Computed values

1. amorphous InGaZnO4 of low density (5.53 g/cm³), O vacancy (charge +1; the missing O was bonded to 2 In and 1 Ga; nearest metals Ga at 1.8 Å, In at 2.4 Å, In at 3.0 Å, Zn at 3.1 Å and In at 3.4 Å): HSE06 on r2SCAN geometries (remark: not checked against measurements; a learned potential made the glass; it may ionize in a larger cell; this form is never the stable one in HSE06) second-moment width √M2 of the full In, Ga and H ESR hyperfine envelope 103.7 mT, standard deviation of the full EPR spectrum due to In, Ga and H hyperfine splittings excluding the largest-contributing nucleus 34.3 mT, spin participation number divided by the number of atoms in the cell (N ≈ 170) 0.028
2. low quartz (SiO₂), Ge incorporated on the Si sublattice paired with Al incorporated on the Si sublattice, charge -1, atom: Al with 4 O at 1.73 to 1.74 Å, part of the defect: DFT-r2SCAN ground-state Bader charge of Al 2.50 e